Computed values

Within r2SCAN+rVV10, LiTlS in P4/nmm is found to have a net moment of 0.00 μB per atom. Within r2SCAN+rVV10, Sc4SbS2 in C2/m is found to have a net moment of 0.00 μB per atom.